Computed values

Crystal  Space group  System  Method  Remark  Result
Ge2H12B2N2  P21/c  P = 4 GPa  evGW0@PBEsol  -  calculated minimum direct band gap 5.571 eV
V2TiReS8  Pm  -  HSE06+D3(BJ)  doubtful: it includes the strain energy of another functional's geometry  E − E(Pmm2 order, 57% unlike pairs) 18.87 meV atom⁻¹
rutile VO2  P42/mnm  +1.2% shear strain between [110] and [001]  MS-PBEl  -  total magnetic moment per atom 0.3 μB/atom
C2Cl6Zn  P21/c  P = 2 GPa  HSE06+D3  -  cell volume per atom 22 Å³ per atom
Ba2Pt3AgSn4  P-4m2  -  LDA  -  E_f -0.7 eV/atom
Sn4Zn2S3Se3  C2/m  -  GGA-PBEsol  -  E_f -0.4 eV/atom
Ag5F4Br  I4/m  -  r²SCAN  -  E_f -1.0 eV/atom
CdMnGe  P4/nmm  -  GGA-PBEsol  -  calculated VBM–CBM gap 0.0 eV